First-principles data

compound, system, theory, remark, In 3d core-electron binding energy shift (ΔCEBE) relative to the pristine lattice [eV]
zinc-blende InP, "Hg on the In site (HgIn), charge -1, atom: In with 4 P at 2.53 to 2.57 Å, 4.2 Å from the defect", HSE06 ΔSCF on r2SCAN geometries, "such values missed their lab check, which had only other elements; one k-point can split like atoms by about 0.3 eV", -0.31